First-principles data

Heusler AlMn2V(110) [Fm-3m, No. 225], thickness t = 8.1 Å by PBEsol (remark: doubtful) -> E_vac − EF 4.85 eV
GeHfO4(100) [Cmmm, No. 65], thickness t = 9.9 Å by PW91 -> calculated VBM–CBM gap 0.42 eV